Simulation summary

HSE06 hybrid DFT gives CuInTeS [I212121] a calculated direct gap Eg^dir of 0.79 eV. HSEsol gives Nb₂O₁₄Ti₅ [Cmmm] a calculated direct gap Eg^dir of 0.70 eV, a theoretical density of 4.84 g cm⁻³ and a formation energy with respect to competing phases of 24 meV/atom. HSE06 hybrid DFT gives AgHg2InS4 [Cm] a calculated direct gap Eg^dir of 0.67 eV. HSE06 hybrid DFT gives CsFI₂ [P4/mmm] a calculated direct gap Eg^dir of 2.26 eV.